Computed values

BaCdAl2Si (space group Imm2, #44)
functional: SCAN
density of states within about 0.2 eV of the Fermi level: 0.231 states/eV per atom

La2PtAgZn4 (space group Amm2, #38)
functional: HSE12
density of states within about 0.2 eV of the Fermi level: 0.382 states/eV per atom

SrCaCu2Ga2 (space group P-3m1, #164)
functional: vdW-DF3-opt1
density of states within about 0.2 eV of the Fermi level: 0.720 states/eV per atom

Y3CuSe6 (space group P-1, #2)
functional: DFT-PBEsol
density of states within about 0.2 eV of the Fermi level: 0.228 states/eV per atom

Ta2MoSe4Te2 (space group P3m1, #156), uniaxial [11-20] strain of -3.6%, laterally clamped
functional: r2SCAN+rVV10
density of states within about 0.2 eV of the Fermi level: 0.570 states/eV per atom
energy relative to the unstrained cell: 15.05 meV/atom
uniaxial stress, positive in tension: -5.792 GPa

RbK3N4F2 (space group Cm, #8), at 10 GPa
functional: r2SCAN+SOC
density of states within about 0.2 eV of the Fermi level: 0.359 states/eV per atom

tetragonal iron disilicide
functional: DFT-PBEsol
density of states within about 0.2 eV of the Fermi level: 0.398 states/eV per atom
mean Fermi velocity: 2.401 10⁵ m/s

Ru2CuAl3 (space group Cmmm, #65)
functional: DFT-HSE06
density of states within about 0.2 eV of the Fermi level: 0.212 states/eV per atom